1. Sc2AgGa (Fm-3m): AM05 calculated bandgap 0.00 eV
2. Sc2Ni3Pt (R-3m): HSE06 average volume per atom 14.4 Å3/atom
3. AlGa3In3As7 (#160): r2SCAN calculated Eg (direct) 0.282 eV
4. Al3InP4 (#156): PBEsol lowest q = 0 optical phonon frequency ν_opt (minus sign if imaginary) 56.26 1/cm, mean κ_lat (T = 300 K) 31.30 W/mK, κL perpendicular to c at 300 K 38.95 W/mK, κL along the c axis at 300 K 15.99 W/mK, isotopically pure lattice thermal conductivity κ_pure at 300 K, averaged over x, y and z 31.34 W/mK
5. AlHfC2 (#123), +2.4% strain applied along the [001] axis: SCAN density of electronic states g(E) within roughly 0.2 eV on either side of the Fermi level 0.588 states/eV per atom, Fermi velocity averaged over the Fermi surface 4.521 10⁵ m/s, strain energy Es 5.243 meV/atom, uniaxial normal stress (compression negative) 6.551 GPa
6. Mg3PtCu2 (P4/mmm): HISS calculated bandgap 0.00 eV
7. AlIrCoTa (#47), fixed TaRuIrAl cell: MACE-MPA-0 (machine-learned potential) (remark: without LO-TO splitting) highest-frequency Γ mode without LO–TO splitting 286 1/cm
8. ZnAg2SiTe4 (#121): PET-OMat-S (machine-learned potential) G_Hill 15.71 GPa, VRH Young's modulus 41.63 GPa, elastic tensor component C11 52.55 GPa, elastic tensor component C12 31.84 GPa, elastic tensor component C13 33.70 GPa, elastic tensor component C33 54.45 GPa
9. Mg2TaO3 (C2/m): r2SCAN average volume per atom 9.9 Å3/atom
10. Li4Cs4PoTe3 (#107): PET-MAD-S 1.6 (machine-learned potential) bulk modulus 17 GPa
11. Ni2Cr (#71), fixed MoNi2 cell: r2SCAN (remark: without LO-TO splitting) highest-frequency Γ mode without LO–TO splitting 229 1/cm
12. HgMgO2 (#15): SevenNet-l3i5 (machine-learned potential) G_Hill 33.47 GPa, VRH Young's modulus 89.43 GPa, isotropic Poisson ratio (VRH) 0.336, longitudinal sound velocity vl (polycrystalline) 4.194 km s⁻¹, transverse sound velocity vt of the polycrystalline aggregate 2.084 km s⁻¹, ΘD (elastic) 290.0 K